Calculated properties

BaSnO$_2$ (P2$_1$/c, #14) by r²SCAN => D$_{calc}$ 6.04 g/cc, formation energy ΔE$_{cp}$ relative to the most competing phases 89 meV/atom, atomisation energy per atom 4.94 eV/atom
MgTa$_2$N$_4$ (R$\bar{3}$, #148) by r²SCAN => D$_{calc}$ 6.80 g/cc, formation energy ΔE$_{cp}$ relative to the most competing phases 87 meV/atom, atomisation energy per atom 6.46 eV/atom
RbV$_4$O$_{10}$ (C2/m, #12) by r²SCAN => D$_{calc}$ 3.63 g/cc, formation energy ΔE$_{cp}$ relative to the most competing phases 1 meV/atom, atomisation energy per atom 5.74 eV/atom, density of states at the Fermi level 0.15 per eV per atom
Sr$_2$BiTaO$_6$ (P2$_1$/c, #14) by r²SCAN+rVV10 => D$_{calc}$ 7.53 g/cc, formation energy ΔE$_{cp}$ relative to the most competing phases 23 meV/atom, atomisation energy per atom 5.99 eV/atom
Sc$_2$TeSe (Fd$\bar{3}$m, #227) by r²SCAN => D$_{calc}$ 5.38 g/cc, formation energy ΔE$_{cp}$ relative to the most competing phases 61 meV/atom, atomisation energy per atom 4.76 eV/atom, density of states at the Fermi level 0.63 per eV per atom
Er3Ru2GaGe2 (Cmcm) by r²SCAN => D$_{calc}$ 9.68 g/cc, density of states at the Fermi level 0.49 per eV per atom
CsNO3 (R3m) by r²SCAN+rVV10 => D$_{calc}$ 3.63 g/cc, formation energy ΔE$_{cp}$ relative to the most competing phases 23 meV/atom, atomisation energy per atom 3.94 eV/atom [experiment: CsNO3 (P31): density 3.66 g/cm³ (298 K)]
Hg$_2$Nb$_8$N$_7$ (P$\bar{3}$m1, #164) by r²SCAN => D$_{calc}$ 9.89 g/cc, formation energy ΔE$_{cp}$ relative to the most competing phases 105 meV/atom, atomisation energy per atom 6.06 eV/atom, density of states at the Fermi level 0.36 per eV per atom
Cs$_2$NiPt$_3$Ge$_4$ (P1, #1) by r²SCAN => D$_{calc}$ 8.54 g/cc, formation energy ΔE$_{cp}$ relative to the most competing phases 91 meV/atom, atomisation energy per atom 4.22 eV/atom, density of states at the Fermi level 0.39 per eV per atom
Zr$_5$Ir$_3$C (P6$_3$/mcm, #193) by r²SCAN => D$_{calc}$ 11.05 g/cc, formation energy ΔE$_{cp}$ relative to the most competing phases 78 meV/atom, atomisation energy per atom 7.22 eV/atom, density of states at the Fermi level 0.90 per eV per atom
La$_5$Ge$_3$ (C2/m, #12) by r²SCAN => D$_{calc}$ 6.21 g/cc, atomisation energy per atom 4.73 eV/atom, density of states at the Fermi level 0.891 per eV per atom
Th$_2$Co$_2$In (P4/mbm, #127) by GGA-PBEsol => D$_{calc}$ 11.52 g/cc, formation energy ΔE$_{cp}$ relative to the most competing phases 22 meV/atom, density of states at the Fermi level 0.75 per eV per atom
Co$_2$IrPt$_2$ (R$\bar{3}$m, #166) by r²SCAN => D$_{calc}$ 17.10 g/cc, formation energy ΔE$_{cp}$ relative to the most competing phases 76 meV/atom, atomisation energy per atom 5.62 eV/atom, density of states at the Fermi level 0.91 per eV per atom
Sr$_3$O$_2$F$_2$ (R$\bar{3}$m, #166) by r²SCAN => D$_{calc}$ 4.72 g/cc, atomisation energy per atom 5.30 eV/atom
TiTaN2 (R-3m) by revTPSS => D$_{calc}$ 10.62 g/cc, density of states at the Fermi level 0.41 per eV per atom
HgZn37MnPtTe40 (Pm) by r²SCAN+rVV10 => D$_{calc}$ 5.85 g/cc, formation energy ΔE$_{cp}$ relative to the most competing phases 28 meV/atom, atomisation energy per atom 2.66 eV/atom, density of states at the Fermi level 0.08 per eV per atom